Calculated properties

Compound; Symmetry; Functional; Volume [Å³ per atom]
Y2Mn2O5N; Pmn2_1, no. 31; r2SCAN meta-GGA; 10.8
CsPd3Tl3Pb2; P-3m1, no. 164; r2SCAN meta-GGA; 29.7